Simulation summary

Within DFT (r2SCAN), Zr$_2$Pd$_3$Pt$_3$ in Pmmm, #47 is found to have a unscreened plasma energy of free electrons of 2.08 eV, a least unscreened plasma energy over polarisations of 1.86 eV, a lowest plasmon of 12.46 eV, a sunlight absorbed by an opaque piece of 43 %, a daylight through a 10 nm film of 8 % and a width of hyperbolic range of 0.00 eV. Within DFT (r2SCAN), HfAgZn in P$\bar{6}$m2, #187 is found to have a unscreened plasma energy of free electrons of 5.14 eV, a least unscreened plasma energy over polarisations of 3.61 eV, a lowest plasmon of 13.65 eV, a plasmonic quality −ε1/ε2 at 633 nm of 0.51, a sunlight absorbed by an opaque piece of 38 % and a daylight through a 10 nm film of 22 %. Within DFT (r2SCAN), HfZrMnRh in P4mm is found to have a unscreened plasma energy of free electrons of 3.08 eV, a least unscreened plasma energy over polarisations of 2.45 eV, a lowest plasmon of 13.05 eV, a sunlight absorbed by an opaque piece of 43 %, a daylight through a 10 nm film of 20 % and a width of hyperbolic range of 0.00 eV. La$_2$RuSi$_3$ in Fmmm, #69 was studied in DFT (r2SCAN), where its unscreened plasma energy of free electrons equals 2.51 eV, its least unscreened plasma energy over polarisations equals 2.31 eV, its lowest plasmon equals 13.85 eV, its sunlight absorbed by an opaque piece equals 49 %, its daylight through a 10 nm film equals 28 % and its width of hyperbolic range equals 0.00 eV. Hf$_4$PdC$_3$ in R$\bar{3}$m, #166 was studied in DFT (r2SCAN), where its unscreened plasma energy of free electrons equals 3.18 eV, its least unscreened plasma energy over polarisations equals 2.65 eV, its lowest plasmon equals 17.90 eV, its sunlight absorbed by an opaque piece equals 47 %, its daylight through a 10 nm film equals 31 % and its width of hyperbolic range equals 0.00 eV. YAuBi$_2$ in I4/mmm, #139 was studied in r²SCAN+rVV10, where its unscreened plasma energy of free electrons equals 4.56 eV, its least unscreened plasma energy over polarisations equals 2.66 eV, its lowest plasmon equals 13.26 eV, its plasmonic quality −ε1/ε2 at 633 nm equals 0.16, its sunlight absorbed by an opaque piece equals 34 % and its daylight through a 10 nm film equals 14 %. Within DFT (r2SCAN), Mg$_3$Pd$_2$Pt$_2$ in C2/m, #12 is found to have a unscreened plasma energy of free electrons of 5.64 eV, a least unscreened plasma energy over polarisations of 5.56 eV, a plasmonic quality −ε1/ε2 at 633 nm of 0.55, a sunlight absorbed by an opaque piece of 33 %, a daylight through a 10 nm film of 34 % and a width of hyperbolic range of 0.00 eV. Within DFT (r2SCAN), Pd$_2$Au$_3$Ga$_2$ in C2/m, #12 is found to have a unscreened plasma energy of free electrons of 6.75 eV, a least unscreened plasma energy over polarisations of 5.36 eV, a plasmonic quality −ε1/ε2 at 633 nm of 0.73, a sunlight absorbed by an opaque piece of 31 %, a daylight through a 10 nm film of 36 % and a width of hyperbolic range of 0.00 eV. HfCuSn2 in P4/nmm was studied in DFT (r2SCAN), where its unscreened plasma energy of free electrons equals 4.69 eV, its least unscreened plasma energy over polarisations equals 3.85 eV, its lowest plasmon equals 14.44 eV, its sunlight absorbed by an opaque piece equals 42 %, its daylight through a 10 nm film equals 19 % and its width of hyperbolic range equals 0.00 eV. Within DFT (r2SCAN), CaIrGe in Pnma is found to have a unscreened plasma energy of free electrons of 3.58 eV, a least unscreened plasma energy over polarisations of 2.47 eV, a lowest plasmon of 16.36 eV, a sunlight absorbed by an opaque piece of 50 %, a daylight through a 10 nm film of 34 % and a width of hyperbolic range of 0.00 eV. Within DFT (r2SCAN), Y$_2$AuAs in Cmcm, #63 is found to have a unscreened plasma energy of free electrons of 3.00 eV, a least unscreened plasma energy over polarisations of 1.07 eV, a lowest plasmon of 13.93 eV, a sunlight absorbed by an opaque piece of 56 %, a daylight through a 10 nm film of 36 % and a width of hyperbolic range of 0.13 eV. Within DFT (r2SCAN), TaB$_2$ in I4$_1$/amd, #141 is found to have a unscreened plasma energy of free electrons of 8.92 eV, a least unscreened plasma energy over polarisations of 8.48 eV, a plasmonic quality −ε1/ε2 at 633 nm of 1.3, a sunlight absorbed by an opaque piece of 20 %, a daylight through a 10 nm film of 23 % and a width of hyperbolic range of 0.00 eV. Ru$_2$PtGa$_3$ in Cmmm, #65 was studied in DFT (r2SCAN), where its unscreened plasma energy of free electrons equals 5.01 eV, its least unscreened plasma energy over polarisations equals 4.37 eV, its lowest plasmon equals 20.25 eV, its sunlight absorbed by an opaque piece equals 47 %, its daylight through a 10 nm film equals 26 % and its width of hyperbolic range equals 0.00 eV. CaGa2Al in Pnma was studied in DFT (r2SCAN), where its unscreened plasma energy of free electrons equals 3.48 eV, its least unscreened plasma energy over polarisations equals 1.98 eV, its lowest plasmon equals 13.15 eV, its sunlight absorbed by an opaque piece equals 45 %, its daylight through a 10 nm film equals 17 % and its width of hyperbolic range equals 0.19 eV. Within DFT (r2SCAN), Ag5Zn4Ga in P4/mmm is found to have a unscreened plasma energy of free electrons of 8.25 eV, a least unscreened plasma energy over polarisations of 7.69 eV, a lowest plasmon of 10.93 eV, a plasmonic quality −ε1/ε2 at 633 nm of 1.1, a sunlight absorbed by an opaque piece of 20 % and a daylight through a 10 nm film of 27 %. Within DFT (r2SCAN), Pt$_{14}$CuGe in Cmmm, #65 is found to have a unscreened plasma energy of free electrons of 6.60 eV, a least unscreened plasma energy over polarisations of 5.83 eV, a lowest plasmon of 21.58 eV, a plasmonic quality −ε1/ε2 at 633 nm of 1.0, a sunlight absorbed by an opaque piece of 22 % and a daylight through a 10 nm film of 21 %. CrMn$_5$Fe$_2$ in I4/mmm, #139 was studied in DFT (r2SCAN), where its unscreened plasma energy of free electrons equals 2.74 eV, its least unscreened plasma energy over polarisations equals 2.64 eV, its lowest plasmon equals 8.38 eV, its plasmonic quality −ε1/ε2 at 633 nm equals 0.03, its sunlight absorbed by an opaque piece equals 42 % and its daylight through a 10 nm film equals 18 %. Within DFT (r2SCAN), Ba$_2$In$_3$Ge in Pmm2, #25 is found to have a unscreened plasma energy of free electrons of 2.57 eV, a least unscreened plasma energy over polarisations of 2.34 eV, a lowest plasmon of 10.33 eV, a sunlight absorbed by an opaque piece of 55 %, a daylight through a 10 nm film of 33 % and a width of hyperbolic range of 0.00 eV. RhPtGa2 in P4/mmm was studied in DFT (r2SCAN), where its unscreened plasma energy of free electrons equals 6.63 eV, its least unscreened plasma energy over polarisations equals 5.16 eV, its lowest plasmon equals 18.71 eV, its sunlight absorbed by an opaque piece equals 41 %, its daylight through a 10 nm film equals 32 % and its width of hyperbolic range equals 0.00 eV. ScHf$_2$Sn in Cmcm, #63 was studied in DFT (r2SCAN), where its unscreened plasma energy of free electrons equals 2.06 eV, its least unscreened plasma energy over polarisations equals 1.02 eV, its lowest plasmon equals 15.57 eV, its sunlight absorbed by an opaque piece equals 46 %, its daylight through a 10 nm film equals 24 % and its width of hyperbolic range equals 0.00 eV. C14 LuMg2 in P63/mmc was studied in DFT (r2SCAN), where its unscreened plasma energy of free electrons equals 3.94 eV, its least unscreened plasma energy over polarisations equals 3.86 eV, its lowest plasmon equals 11.87 eV, its plasmonic quality −ε1/ε2 at 633 nm equals 0.70, its sunlight absorbed by an opaque piece equals 29 % and its daylight through a 10 nm film equals 37 %. Ni$_3$Pt in Pmmm, #47 was studied in DFT (r2SCAN), where its unscreened plasma energy of free electrons equals 6.64 eV, its least unscreened plasma energy over polarisations equals 6.41 eV, its plasmonic quality −ε1/ε2 at 633 nm equals 0.66, its sunlight absorbed by an opaque piece equals 27 %, its daylight through a 10 nm film equals 18 % and its width of hyperbolic range equals 0.00 eV. TaMo$_6$ in C2/m, #12 was studied in DFT (r2SCAN), where its unscreened plasma energy of free electrons equals 7.34 eV, its least unscreened plasma energy over polarisations equals 7.22 eV, its lowest plasmon equals 11.08 eV, its plasmonic quality −ε1/ε2 at 633 nm equals 0.01, its sunlight absorbed by an opaque piece equals 34 % and its daylight through a 10 nm film equals 15 %. Zr$_6$ZnGa$_5$ in Immm, #71 was studied in DFT (r2SCAN), where its unscreened plasma energy of free electrons equals 4.97 eV, its least unscreened plasma energy over polarisations equals 3.96 eV, its lowest plasmon equals 15.99 eV, its sunlight absorbed by an opaque piece equals 44 %, its daylight through a 10 nm film equals 26 % and its width of hyperbolic range equals 0.00 eV. Within DFT (r2SCAN), Pd3ScS4 in Pm-3n is found to have a unscreened plasma energy of free electrons of 2.76 eV, a lowest plasmon of 20.30 eV, a sunlight absorbed by an opaque piece of 59 %, a daylight through a 10 nm film of 29 % and a mean interband ε2 from 800 to 2500 nm of 8.3. Sr$_2$NiRh$_3$Ga$_4$ in P$\bar{4}$m2, #115 was studied in DFT (r2SCAN), where its unscreened plasma energy of free electrons equals 3.76 eV, its least unscreened plasma energy over polarisations equals 3.04 eV, its lowest plasmon equals 13.01 eV, its plasmonic quality −ε1/ε2 at 633 nm equals 0.52, its sunlight absorbed by an opaque piece equals 35 % and its daylight through a 10 nm film equals 30 %. CaPdGa4 in Pmma was studied in DFT (r2SCAN), where its unscreened plasma energy of free electrons equals 4.55 eV, its least unscreened plasma energy over polarisations equals 4.39 eV, its lowest plasmon equals 13.86 eV, its plasmonic quality −ε1/ε2 at 633 nm equals 0.29, its sunlight absorbed by an opaque piece equals 34 % and its daylight through a 10 nm film equals 13 %. Sc$_3$Ir$_2$Zn in Cmmm, #65 was studied in DFT (r2SCAN), where its unscreened plasma energy of free electrons equals 4.50 eV, its least unscreened plasma energy over polarisations equals 4.14 eV, its lowest plasmon equals 13.32 eV, its plasmonic quality −ε1/ε2 at 633 nm equals 0.21, its sunlight absorbed by an opaque piece equals 42 % and its daylight through a 10 nm film equals 30 %. Y$_3$RhIr$_2$InSn$_2$ in Amm2, #38 was studied in DFT (r2SCAN), where its unscreened plasma energy of free electrons equals 3.42 eV, its least unscreened plasma energy over polarisations equals 2.82 eV, its lowest plasmon equals 14.44 eV, its sunlight absorbed by an opaque piece equals 47 %, its daylight through a 10 nm film equals 27 % and its width of hyperbolic range equals 0.00 eV. ZrMo$_2$Al$_4$ in I4/mmm, #139 was studied in DFT (r2SCAN), where its unscreened plasma energy of free electrons equals 3.35 eV, its least unscreened plasma energy over polarisations equals 3.27 eV, its lowest plasmon equals 17.82 eV, its sunlight absorbed by an opaque piece equals 44 %, its daylight through a 10 nm film equals 29 % and its width of hyperbolic range equals 0.00 eV. Within DFT (r2SCAN), CuPdSe$_2$ in P$\bar{1}$, #2 is found to have a unscreened plasma energy of free electrons of 1.94 eV, a least unscreened plasma energy over polarisations of 1.22 eV, a lowest plasmon of 17.71 eV, a sunlight absorbed by an opaque piece of 57 %, a daylight through a 10 nm film of 32 % and a width of hyperbolic range of 0.00 eV. Within DFT (r2SCAN), RhIr2Zn8 in Immm is found to have a unscreened plasma energy of free electrons of 4.63 eV, a least unscreened plasma energy over polarisations of 3.20 eV, a lowest plasmon of 15.54 eV, a plasmonic quality −ε1/ε2 at 633 nm of 0.17, a sunlight absorbed by an opaque piece of 41 % and a daylight through a 10 nm film of 26 %.